DFT results

According to DFT-LDA, MoReSe4 in P-6m2 (remark: doubtful) has a D(E) averaged from about 0.2 eV below to about 0.2 eV above E_F of 0.517 states/eV per atom and a maximum local spin moment of 0.000 μ_B.

At the r²SCAN+rVV10 level, Ge1 Ni1 Pd1 in P6₃/mmc shows a D(E) averaged from about 0.2 eV below to about 0.2 eV above E_F of 0.572 states/eV per atom.

According to DFT (PBEsol), NiAuZn2Ge2 in R3m (on the lattice of PtAuZn2Ge2) has a D(E) averaged from about 0.2 eV below to about 0.2 eV above E_F of 0.389 states/eV per atom.

At the r2SCAN meta-GGA level, dhcp Co in P63/mmc shows a D(E) averaged from about 0.2 eV below to about 0.2 eV above E_F of 0.701 states/eV per atom, a Fermi-surface average of v_F of 4.031 10⁵ m/s, a spin polarization near the Fermi level of -64.73 % and a maximum local spin moment of 1.852 μ_B. As measured, Co (phase not stated) has an ordered moment of 1.71 μB (for Co, spin moment, 3d plus 4s, neutron diffraction).

At the DFT (PBEsol) level, ZrNbN2 in P4/mmm (-0.5% biaxial strain in the (001) plane) shows a D(E) averaged from about 0.2 eV below to about 0.2 eV above E_F of 0.426 states/eV per atom, an energy relative to the unstrained structure of 1.233 meV atom⁻¹ and an avg. in-plane stress (+ = tension) of -3.604 GPa.

At the DFT (PBEsol) level, Ag1 F2 H1 Li2 in P3̄m1 (ε_biax = -0.75% in the (0001) plane) (remark: doubtful) shows a D(E) averaged from about 0.2 eV below to about 0.2 eV above E_F of 0.086 states/eV per atom.

According to DFT (PBE), CsCl-type CoHf (remark: doubtful) has a D(E) averaged from about 0.2 eV below to about 0.2 eV above E_F of 0.732 states/eV per atom and a spin polarization near the Fermi level of 15.39 %.

According to r2SCAN meta-GGA, As1 Sb1 in Cmc2₁ (remark: doubtful) has a D(E) averaged from about 0.2 eV below to about 0.2 eV above E_F of 0.068 states/eV per atom.